{"formula": "alpha-trimagnesium dibismuthide", "experiment": "formation enthalpy -126.8 kJ/mol, or -0.2628 eV/atom", "xc": "r2SCAN", "energy of formation [eV/atom]": -0.32}
{"formula": "La3Si2O", "sg": "C2/c", "case": "(110) surface", "xc": "r2SCAN+rVV10", "work function [eV]": 2.03}
{"formula": "orthorhombic AsInS3", "sg": "Cmc21, no. 36", "xc": "HSE06+D3", "volume [Å³/atom]": 20.7}
{"formula": "orthorhombic Hg2Sc7Te2", "sg": "Imm2, no. 44", "xc": "r2SCAN", "volume [Å³/atom]": 23.9}
{"formula": "hexagonal C2SbZr3", "sg": "P63/mmc, no. 194", "xc": "r2SCAN", "net moment [μB/atom]": 0.00}
{"formula": "KNa2Bi", "sg": "Fm-3m", "xc": "r2SCAN", "bulk modulus [GPa]": 19}
{"formula": "monoclinic NbO12P2SSc", "sg": "Cc, no. 9", "xc": "r2SCANh", "calculated least direct gap [eV]": 3.95, "calculated band gap with spin-orbit coupling [eV]": 3.94, "density [g/cm³]": 2.86, "energy above competing phases [meV/atom]": 31}
{"formula": "monoclinic LaSiTe3", "sg": "P21/c, no. 14", "xc": "r2SCAN+rVV10", "energy of formation [eV/atom]": -1.01}